Compound	Space group	System	Method	Remark	Result
15R-ZnS	-	$\mathrm{C_{S}}$ (site 4 of 5), 20% C	mBEEF	-	computed gap between filled and empty levels 0.000 eV
tetragonal AuPd$_2$Hf (110)	P4/mmm	4.8 Å film	DFT-r2SCAN	-	surface energy 1.35 J/m²
double perovskite NbCoSr$_2$O$_6$	Fm-3m	$\mathrm{Sn_{Co}}$, 1 in 4	HSE12	doubtful: the run may have ended in a false, metastable or unconverged electronic or spin state	computed widest gap near the Fermi level 2.843 eV; computed gap between filled and empty levels 0.000 eV; net spin moment of the cell 7 μB; largest spin moment on one atom 2.457 μB
trigonal NbGe$_2$	P3$_2$12	-	DFT-HSE06	-	density of states within about 0.4 eV of the Fermi level 0.294 states/eV per atom
trigonal TiCdTeO$_6$	P312	-	DFT (LDA)	-	computed widest gap near the Fermi level 1.970 eV; computed gap between filled and empty levels 1.970 eV
tetragonal ordered MgSn$_{0.5}$Si$_{0.5}$N$_2$	I-4	$\mathrm{Sb_{Si}}$, under -1.5% of biaxial strain in the (001) plane, 1 in 4	AM05	doubtful: it includes the strain energy of another functional's geometry	substitution energy 5.29 eV
monoclinic HfCu$_2$SeS$_2$	P2$_1$/m	-	PET-MAD-S 1.6 (machine-learned potential)	-	bulk modulus 51 GPa
MgHfCuZn	F-43m	(110) surface, 4.5 Å film	DFT-r2SCAN	-	mean distance to the nearest neighbour 2.688 Å; distance between the film's outermost nuclei 2.953 Å; shortest distance between two atoms 2.585 Å
orthorhombic MgB$_2$C$_2$	Pnnm	neutral $\mathrm{V_{Mg}}$, 60-atom cell, from the pure elements	DFT-HSE06	doubtful: it includes the strain energy of another functional's geometry	defect formation energy 3.63 eV
trigonal Al$_4$In$_2$P$_3$As$_3$	P3m1	$\mathrm{Ge_{In}}$ (next to 3 As and 1 P), 1 in 8	r²SCAN+D3(BJ)-ATM	-	substitution energy 1.25 eV
rhombohedral RuFrF$_6$ (11-20)	R-3m	12.2 Å film	HISS	doubtful: it includes the strain energy of another functional's geometry	surface energy 0.07 J/m²
tetragonal Ag$_2$BaBSe$_4$ (100)	I-42m	13.6 Å film	HISS	-	work function 5.70 eV
orthorhombic ordered Ga$_{0.25}$Al$_{0.75}$P$_{0.25}$As$_{0.75}$	Amm2	-	DFT-HSE06	-	computed widest gap near the Fermi level 2.008 eV; computed gap between filled and empty levels 2.008 eV
V2O5	Cc	neutral H interstitial, 28-atom cell, V-rich	r²SCAN+D3(BJ)-ATM	-	defect formation energy -0.84 eV
Ga5P3Sb2	Imm2	-	PET-OMat-S (machine-learned potential)	-	shear modulus (Hill average) 38.31 GPa; Young's modulus (Hill average) 94.48 GPa; Poisson's ratio (Hill average) 0.233; Vickers hardness (empirical estimate) 5.784 GPa; longitudinal speed of sound in a polycrystal 4.837 km/s; transverse speed of sound in a polycrystal 2.853 km/s
tetragonal CuBi$_2$O$_4$ (100)	I4/mmm	9.8 Å film	r²SCAN+SOC	doubtful: it includes the strain energy of another functional's geometry	surface energy 0.69 J/m²
cubic Tl$_2$PdF$_6$	Fm-3m	$\mathrm{Sn_{Tl}}$, 1 in 8	DFT-PBEsol	-	computed widest gap near the Fermi level 0.675 eV; computed gap between filled and empty levels 0.462 eV
rhombohedral Au$_2$Co$_3$Ta$_2$ (0001)	R-3m	13.3 Å film	DFT (LDA)	-	density of states within about 0.2 eV of the Fermi level 0.921 states/eV per atom; spin polarisation near the Fermi level -3.79 %; largest spin moment on one atom 0.335 μB
Sc5MnCu4	P4/mmm	-	MACE-MPA-0 (machine-learned potential)	-	volume 17.4 Å³ per atom
MgPSe$_3$	-	$\mathrm{Si_{P}}$ in a sheet, 7.14% Si	DFT-r2SCAN	doubtful: the moment doesn't fit the electron count, so bands are partly filled on this k-mesh	net spin moment of the cell 0.504 μB; largest spin moment on one atom 0.033 μB
GaNb$_2$C MAX phase	P6$_3$/mmc	-	PBEsol+DMFT	-	largest lasting moment of a d shell in the paramagnet 0.059 μB; largest instantaneous moment of a d shell 1.695 μB
cubic Bi$_2$Ni (110)	Pa-3	6.9 Å film	DFT (LDA)	doubtful: it includes the strain energy of another functional's geometry	surface energy 0.69 J/m²
rhombohedral AlCu$_3$Ag$_4$	R3m	-	DFT (LDA)	-	density of states within about 0.2 eV of the Fermi level 0.288 states/eV per atom
rhombohedral Sn$_3$Cu$_2$ (0001)	R-3c	10.5 Å film	PET-OMat-S (machine-learned potential)	-	surface energy 0.74 J/m²